Computed values

Formula, Symmetry, Theory, Result, experiment
SbF3, Pnma, r2SCAN+rVV10 shifted to the HSE06 gap, static refractive index n(0) 1.70; high-frequency relative permittivity 2.90; refractive index at 589 nm 1.73; long-wavelength Δn 0.083; birefringence (λ = 589 nm) 0.094; reciprocal dispersive power 37, "SbF3 (Ama2): refractive index = 1.574 (at 589 nm, least principal value)"
TiSnF6, Fm-3m, r2SCAN shifted to the HSE06 gap, static refractive index n(0) 1.61; high-frequency relative permittivity 2.58; refractive index at 589 nm 1.64; reciprocal dispersive power 25; photon energy at which the direct absorption coefficient reaches 1 μm⁻¹ 4.22 eV; calculated absorption onset relative to the band gap 0.30 eV, -
YTa(PO4)2(SO4), Cc, r2SCAN shifted to the HSE06 gap, static refractive index n(0) 1.65; high-frequency relative permittivity 2.71; refractive index at 589 nm 1.67; long-wavelength Δn 0.020; birefringence (λ = 589 nm) 0.024; reciprocal dispersive power 38, -
PaTlOS2, No. 123, r2SCAN shifted to the HSE06 gap with spin–orbit coupling, static refractive index n(0) 2.67; high-frequency relative permittivity 7.14; refractive index at 589 nm 3.17; long-wavelength Δn 0.327; birefringence (λ = 589 nm) 0.740; photon energy at which the direct absorption coefficient reaches 1 μm⁻¹ 2.06 eV, -
Sr4SbAsBr2, No. 10, r2SCAN+rVV10 shifted to the HSE06 gap, static refractive index n(0) 2.39; high-frequency relative permittivity 5.71; refractive index at 589 nm 2.86; long-wavelength Δn 0.041; birefringence (λ = 589 nm) 0.289; photon energy at which the direct absorption coefficient reaches 1 μm⁻¹ 1.74 eV, -
C9H6EuN3O7, P-1, r2SCAN+rVV10 shifted to the HSE06 gap, static refractive index n(0) 1.86; high-frequency relative permittivity 3.47; refractive index at 589 nm 2.06; long-wavelength Δn 0.484; birefringence (λ = 589 nm) 0.499; photon energy at which the direct absorption coefficient reaches 1 μm⁻¹ 1.94 eV, -
NaBa2AlP3, C2/m, r2SCAN+rVV10 shifted to the HSE06 gap, static refractive index n(0) 2.78; high-frequency relative permittivity 7.71; refractive index at 589 nm 3.21; long-wavelength Δn 0.107; birefringence (λ = 589 nm) 0.222; photon energy at which the direct absorption coefficient reaches 1 μm⁻¹ 1.78 eV, -
Na4Er3InO8 (sodium erbium indium oxide), No. 166, r2SCAN shifted to the HSE06 gap, static refractive index n(0) 1.82; high-frequency relative permittivity 3.30; refractive index at 589 nm 1.85; long-wavelength Δn 0.085; birefringence (λ = 589 nm) 0.092; reciprocal dispersive power 38, -
V3O4F2, P21, r2SCAN+U shifted to the HSE06 gap, static refractive index n(0) 2.60; high-frequency relative permittivity 6.78; refractive index at 589 nm 2.89; long-wavelength Δn 0.254; birefringence (λ = 589 nm) 0.684; photon energy at which the direct absorption coefficient reaches 1 μm⁻¹ 1.44 eV, -
SbPS, No. 1, r2SCAN+rVV10 shifted to the HSE06 gap, static refractive index n(0) 3.14; high-frequency relative permittivity 9.85; refractive index at 589 nm 4.01; long-wavelength Δn 0.167; birefringence (λ = 589 nm) 0.943; photon energy at which the direct absorption coefficient reaches 1 μm⁻¹ 1.89 eV, -
C6H7IO3, No. 4, r2SCAN+rVV10 shifted to the HSE06 gap, static refractive index n(0) 1.82; high-frequency relative permittivity 3.32; refractive index at 589 nm 1.89; long-wavelength Δn 0.416; birefringence (λ = 589 nm) 0.519; reciprocal dispersive power 15, -
Na4LiVCl8 (sodium lithium vanadium chloride), No. 65, r2SCAN+U shifted to the HSE06 gap, static refractive index n(0) 1.63; high-frequency relative permittivity 2.66; refractive index at 589 nm 1.66; long-wavelength Δn 0.054; birefringence (λ = 589 nm) 0.067; reciprocal dispersive power 31, -
KMnPO4·H2O, No. 31, r2SCAN+U shifted to the HSE06 gap, static refractive index n(0) 1.61; high-frequency relative permittivity 2.58; refractive index at 589 nm 1.62; long-wavelength Δn 0.013; birefringence (λ = 589 nm) 0.013; reciprocal dispersive power 67, -
Ba3BPS7, Pnma, r2SCAN+rVV10 shifted to the HSE06 gap, static refractive index n(0) 2.17; high-frequency relative permittivity 4.73; refractive index at 589 nm 2.26; long-wavelength Δn 0.094; birefringence (λ = 589 nm) 0.109; reciprocal dispersive power 20, -
ScAgP2S6, No. 163, r2SCAN+rVV10 shifted to the HSE06 gap, static refractive index n(0) 2.49; high-frequency relative permittivity 6.21; refractive index at 589 nm 2.65; long-wavelength Δn 0.270; birefringence (λ = 589 nm) 0.329; reciprocal dispersive power 11, -
ordered GeTe0.2Se0.8, No. 12, r2SCAN shifted to the HSE06 gap, static refractive index n(0) 6.67; high-frequency relative permittivity 44.5; refractive index at 589 nm 6.23; long-wavelength Δn 0.278; birefringence (λ = 589 nm) 0.301; photon energy at which the direct absorption coefficient reaches 1 μm⁻¹ 0.56 eV, -